Calculated properties

At the HISS level, oxygen vacancy near the a-SiO2/a-InGaZnO4 interface (5.4 Å into the amorphous InGaZnO4 from interface 1, at a site bonded to 2 Ga + 1 In + 1 Zn) (remark: one site in one model; one charge is only metastable; the glass itself may hold the carrier; not converged with the cell's size; a lower structure may be missing; the same calculation in HSE06 missed its lab check) shows an E(+2/0) − EV, with EV of amorphous InGaZnO4 of 3.91 eV.
According to HISS, defect complex of an oxygen vacancy and an added nitrogen atom near the a-Al2O3/a-InGaZnO4 heterointerface (2.0 Å into the amorphous Al2O3 from interface 1) (remark: one site in one model; a metastable level in HSE06; the glass itself may hold the carrier; includes a wider rearrangement of the stack; the same calculation in HSE06 missed its lab check) has an E(+2/+1) − EV, with EV of amorphous InGaZnO4 of 2.70 eV.